Rb$_{2}$AuICl$_{6}$ (Cmmm, orthorhombic) was studied in r2SCAN+rVV10, where its ρ$_{calc}$ equals 3.49 g cm⁻³, its energy above the lowest-energy combination of other phases equals 78 meV atom⁻¹ and its cohesive energy of the solid equals 2.64 eV per atom.
Be(N$_{3}$)Cl (P2/c, monoclinic) was studied in r²SCAN, where its ρ$_{calc}$ equals 1.88 g cm⁻³, its energy above the lowest-energy combination of other phases equals 310 meV atom⁻¹ and its cohesive energy of the solid equals 4.29 eV per atom.
Within r2SCAN+rVV10, NiSi$_{3}$P$_{4}$ (P$\bar{4}$3m, cubic) is found to have a ρ$_{calc}$ of 3.22 g cm⁻³, an energy above the lowest-energy combination of other phases of 17 meV atom⁻¹ and a cohesive energy of the solid of 4.48 eV per atom.
LiBO$_{2}$ (lithium metaborate) (P2$_{1}$/c, monoclinic) was studied in r²SCAN, where its ρ$_{calc}$ equals 2.24 g cm⁻³, its energy above the lowest-energy combination of other phases equals 16 meV atom⁻¹ and its cohesive energy of the solid equals 5.91 eV per atom. Experiment gives LiBO2 (P21/c) a density of 2.18 g/cm³.
PdZr2Se2S2 (Pm) was studied in vdW-DF3-opt2, where its ρ$_{calc}$ equals 5.50 g cm⁻³ and its energy above the lowest-energy combination of other phases equals 27 meV atom⁻¹.
Within r²SCAN, TlAs (R-3m) is found to have a ρ$_{calc}$ of 8.66 g cm⁻³, a cohesive energy of the solid of 2.45 eV per atom and a DOS at E$_{F}$ of 0.46 per eV per atom.
Within r2SCAN+rVV10, NaTaO$_{3}$ (sodium metatantalate) (R3c, rhombohedral) is found to have a ρ$_{calc}$ of 7.14 g cm⁻³ and a cohesive energy of the solid of 6.54 eV per atom. In experiments on NaTaO3 (Pnma), the density is 7.127 g/cm³ (single crystal).
Within r2SCAN+rVV10, BaF4Sn (P4/nmm, No. 129) is found to have a ρ$_{calc}$ of 5.49 g cm⁻³, an energy above the lowest-energy combination of other phases of -40 meV atom⁻¹ and a cohesive energy of the solid of 4.93 eV per atom. Experiment gives it a density of 5.15 g/cm³ (tetragonal, X-ray density).